r2SCAN+rVV10 gives the Sn(Bi) defect in tetragonal Bi2O2Te [I4/mmm, #139] (1 of 10 replaced) (remark: doubtful: it includes the strain energy of another functional's geometry) an energy of substitution of 0.2 eV.
r2SCAN+D3(BJ) gives the (100) monoclinic AlCaSiN3 surface [P2_1, #4] (9.8 Å thin film) an EA of 1.1 eV.
mBEEF predicts that a sheet of HfTa2TiSe8 [Cm] (2 layers) has a work function φ of 5.3 eV.
r²SCAN predicts that monoclinic Ta3Si5Ge [C2, #5] has a mean atomic volume of 15 Å³/atom.
MS-B86bl gives a neutral Mg vacancy (next to 4 Ag and 4 Mg) in Mg2LaAg [F-43m] (64-atom cell, from the pure elements) (remark: doubtful: it includes the strain energy of another functional's geometry) a ΔEf of 1.5 eV.
SOGGA11 predicts that the neutral Li(i) defect in monoclinic SnGe3S2Se2 [Cm, #8] (calculated in a cell of 32 atoms) has a theoretical widest DOS gap near the Fermi level EF of 0.641 eV and a theoretical gap between the highest occupied and lowest unoccupied levels of 0.000 eV.
r²SCAN predicts that the In(Ni) defect in B2 AlNi [Pm-3m, #221] (1 of 16 replaced) (remark: doubtful) has an energy of substitution of 3.1 eV.
HSE gives the (10-10) trigonal SnFe5 surface [P-3m1, #164] (10.6 Å thin film) a density of states within about 0.2 eV of the Fermi energy of 0.312 states/eV per atom, a near-EF spin polarization of -11.29 % and a maximum spin magnetic moment on a single atom of 3.068 μ_B.
HSE gives the (10-10) rhombohedral AgRbF2 surface [R-3m, #166] (11.8 Å thin film) a VBM depth below vacuum of 4.9 eV.
sX-LDA predicts that the (100) tetragonal Sn4CdSe5 surface [I4/m, #87] (18.6 Å thin film) has an EA of 3.8 eV.
LDA gives orthorhombic Pb4MgS4Se [Imm2, #44] an E_form of -0.8 eV atom⁻¹.
GGA-PBEsol gives cubic CuCo3O [Pm-3m, #221] a lattice parameter a of 3.706 Å, a density of 8.361 g cm⁻³, an average nearest-neighbor distance of 2.007 Å and an average distance d_avg from Co to the 2 nearest atoms of 1.853 Å.
r²SCAN predicts that the neutral V(Te) defect (next to 2 Nb and 3 Te) in a sheet of NbGeTe4 (vs. pure elements, 36 atoms/cell) (remark: doubtful: it includes the strain energy of another functional's geometry) has a ΔEf of 0.2 eV.
HLE17 gives the (11-20) hexagonal PbS surface [P6_3/mmc, #194] (8.1 Å thin film) an EA of 4.0 eV. When PbS (Fm-3m) is measured, the electron affinity is 4.6 eV (300 K).
LDA gives V2Mn3Ru3 [R3m] (remark: doubtful) a density of states within about 0.4 eV of the Fermi energy of 0.932 states/eV per atom, a near-EF spin polarization of 47.90 % and a maximum spin magnetic moment on a single atom of 3.221 μ_B.
HISS predicts that rhombohedral AlPd6Ba2Sb [R-3m, #166] (remark: doubtful) has a theoretical minimum direct band gap of 0.570 eV.